First-principles data

According to ωB97M-V//r2SCAN+rVV10, the reaction O-H* + HfCp2Cl2 → O-Hf(C5H5)Cl2* + CpH (HfCp2Cl2 = dichlorobis(cyclopentadienyl)hafnium) at a full inhibitor layer of acetylacetone (enol) (bound by Hacac + OH* → C5H7O2* + H2O; 3.3 per nm²) on amorphous HfO₂ with 6.7 OH/nm² (1.19 nm² supercell) (remark: not checked against measurements; from a constrained structure, not a true saddle; one patch of a glass that a learned potential made) has a transition-state energy relative to the separated reactants of 3.23 eV, a transition-state energy relative to the adsorbed state of 4.05 eV and an increase in TS energy caused by the inhibitor, relative to the uninhibited surface, each at its best site of 3.89 eV.

At the optB88-vdW//r2SCAN+rVV10 level, the reaction Ru(chd)(CO)3 → C9H7O3Ru* + H* (by C-H scission; Ru(chd)(CO)3 = tricarbonyl(1,3-cyclohexadiene)ruthenium) at a full inhibitor layer of butanethiol (bound by BuSH → C4H9S* + ½ H2; 5.7 per nm²), less one molecule per cell, on clean (0001) facet of Ru (1.57 nm² supercell) (remark: not checked against measurements; an unconfirmed saddle) shows a transition-state energy relative to the separated reactants of 0.69 eV, a transition-state energy relative to the adsorbed state of 1.34 eV and an increase in TS energy caused by the inhibitor, relative to the uninhibited surface, each at its best site of 2.83 eV.

At the rev-vdW-DF2//r2SCAN+rVV10 level, the reaction O-H* + HfCp(OMe)3 → O-Hf(C5H5)(OMe)2* + MeOH (HfCp(OMe)3 = (cyclopentadienyl)trimethoxohafnium) at a full inhibitor layer of acetic acid (bound by AcOH + OH* → C2H3O2* + H2O; 3.4 per nm²), less one molecule per cell, on amorphous SiO₂ with 4.1 OH/nm² (1.45 nm² supercell) (remark: not checked against measurements; one patch of a glass that a learned potential made; the slab has a lower form) shows a transition-state energy relative to the separated reactants of -0.47 eV, a transition-state energy relative to the adsorbed state of 0.42 eV, an increase in TS energy caused by the inhibitor, relative to the uninhibited surface, each at its best site of 0.52 eV, an energy change of reaction from isolated reactants to adsorbed products of -1.06 eV and a reaction energy including product desorption, relative to the separated reactants of -0.61 eV.

According to optB88-vdW//r2SCAN+rVV10, the reaction Mo(CO)6 → Mo(CO)5* + CO* at a full inhibitor layer of butanal (bound by butanal → C4H7O* + ½ H2; 5.9 per nm²) on bare Mo(110) (1.54 nm² cell) (remark: not checked against measurements; from a constrained structure, not a true saddle) has a transition-state energy relative to the separated reactants of 4.32 eV, a transition-state energy relative to the adsorbed state of 4.93 eV and an increase in TS energy caused by the inhibitor, relative to the uninhibited surface, each at its best site of 8.64 eV.

At the rev-vdW-DF2//r2SCAN+rVV10 level, the reaction Mo(CO)6 → Mo(CO)5* + CO at a full inhibitor layer of CF3COOH (bound by CF3COOH + OH* → C2O2F3* + H2O; 3.6 per nm²), less one molecule per cell, on amorphous Al₂O₃ with 7.2 OH/nm² (1.11 nm² supercell) (remark: not checked against measurements; one patch of a glass that a learned potential made; the slab has a lower form) shows a transition-state energy relative to the separated reactants of 0.85 eV, a transition-state energy relative to the adsorbed state of 1.63 eV, an energy change of reaction from isolated reactants to adsorbed products of 0.59 eV and a reaction energy including product desorption, relative to the separated reactants of 0.70 eV.

At the ωB97M-V//r2SCAN+rVV10 level, the reaction N-H* + SiHCl3 → N-SiHCl2* + HCl (first ligand exchange) on β-Si3N4(0001) with 6.0 NH2 and 6.0 NH per nm² (1.50 nm² cell) (remark: r2SCAN+rVV10 missed its lab check on barriers; a lower path may exist) shows a transition-state energy relative to the separated reactants of -0.11 eV and an energy barrier of the reverse surface reaction, from adsorbed products of 0.67 eV.

At the r2SCAN+rVV10 level, the reaction HfCl4 → HfCl3* + Cl* at a full inhibitor layer of butylamine (bound by BuNH2 → C4H10N* + ½ H2; 6.1 per nm²) on clean (110) facet of W (1.48 nm² supercell) (remark: not checked against measurements; a higher saddle may lie on the way; from a constrained structure, not a true saddle; the top may be a constrained point on the way into the layer) shows a transition-state energy relative to the separated reactants of 2.74 eV and an increase in TS energy caused by the inhibitor, relative to the uninhibited surface, each at its best site of 5.76 eV.

According to rev-vdW-DF2 on r2SCAN+rVV10 geometries, the reaction Si-CH3 + CH3OH → Si-OCH3 + CH4 of one molecule with one Si-CH3 bond in amorphous Si₃₆N₂₂C₂₈H₅₄ (SiCN:H, [H] = 39 at.%) (search over bonds of this kind, lowest result) (remark: barely checked against measurements; the glass is a bond-switching model; probably about 0.2 eV too low, to judge by coupled cluster on molecules) has a relative TS energy ΔETS (w.r.t. the gas-phase reactant and guest-free glass) of 1.18 eV.

At the r2SCAN+rVV10 level, the reaction RuCp2 → C10H9Ru* + H* (by C-H scission, with the H going to the surface's N; RuCp2 = bis(cyclopentadienyl)ruthenium) at a full inhibitor layer of bis(dimethylamino)dimethylsilane (bound by SiMe2(NMe2)2 → SiC4H12N* + C2H6N*; 1.1 per nm²) on bare TiN(100) surface (1.78 nm² supercell) (remark: not checked against measurements) shows a transition-state energy relative to the separated reactants of 0.90 eV, an increase in TS energy caused by the inhibitor, relative to the uninhibited surface, each at its best site of 0.67 eV and an energy change of reaction from isolated reactants to adsorbed products of 0.56 eV.

At the r2SCAN on r2SCAN+rVV10 geometries level, the reaction Si-O + H2 → Si-H + H-O of one molecule with one Si-O bond in a-Si₂N₂O (mean value for 3 representative bonds) (remark: barely checked against measurements; a learned potential made the glass; probably about 0.2 eV too low, to judge by coupled cluster on molecules; at some sites the attacked bond doesn't fully break) shows a relative TS energy ΔETS (w.r.t. the gas-phase reactant and guest-free glass) of 3.08 eV and a transition-state energy above the molecule's lowest state beside the bond of 2.79 eV.

At the r2SCAN+rVV10 level, the reaction [C4H9S]* + Si2Cl6 → Cl* + [C4H9S]Si(SiCl3)Cl2 at a full inhibitor layer of butanethiol (bound by BuSH → C4H9S* + ½ H2; 6.1 per nm²) on clean (111) facet of Cu (1.48 nm² supercell) (remark: not checked against measurements; a surface atom is drawn up, over an unknown barrier; an inhibitor lifts off the surface, over an unknown barrier; from a constrained structure, not a true saddle) shows a transition-state energy relative to the separated reactants of 3.01 eV and a transition-state energy relative to the adsorbed state of 3.32 eV.